Calculated properties

- Nb2W2S6TeSe (space group Pm, monoclinic): AM05 (remark: doubtful: it includes the strain energy of another functional's geometry) energy of mixing ΔE_mix (reference states: NbWS3Te and NbWS3Se, both in space group Pmm2) 2.386 meV/atom